PBEsol run on Ge₄S₂SeTe (No. 8) finished: E_f = -0.21 eV atom⁻¹
MS2 run on CuRh3 (P4/mmm) finished: density of states within about 0.2 eV of the Fermi energy = 0.946 states/eV per atom, average Fermi velocity = 4.058 10⁵ m/s
PBEsol run on LiPd₂Sn (No. 225) (remark: without LO-TO splitting) finished: highest Γ-point phonon frequency = 366 cm⁻¹
HSE06 run on RhCu₂Ga (No. 123) finished: E_f = -0.42 eV atom⁻¹
SevenNet-l3i5 (machine-learned potential) run on La₂Y₂Pt₂O (No. 139) finished: minimum optical phonon frequency ω_min at the Γ point (imaginary modes negative) = -35.74 cm⁻¹
vdW-DF2 run on ScInAlGaN₄ (No. 8) finished: calculated bandgap = 1.21 eV
PBEsol run on Ca₃As₂ (No. 164) (remark: without LO-TO splitting) finished: highest Γ-point phonon frequency = 221 cm⁻¹
optB88-vdW run on Pt₃SiGe₄ (No. 160) finished: E_f = 0.01 eV atom⁻¹
PET-OMat-S (machine-learned potential) run on MgPt₃Ag₂ (No. 164) finished: elastic tensor component C11 = 225.4 GPa, elastic tensor component C12 = 121.3 GPa, elastic tensor component C13 = 86.40 GPa, elastic tensor component C33 = 263.9 GPa, elastic tensor component C44 = 19.81 GPa
BLYP run on BaYNO (No. 123) (remark: without LO-TO splitting) finished: highest Γ-point phonon frequency = 384 cm⁻¹
r2SCAN+D3(BJ) run on SrOF (No. 12) finished: E_f = -3.21 eV atom⁻¹
rev-vdW-DF2 run on Zr2S3Te (Pmn21) finished: atomic volume = 25.6 Å³ per atom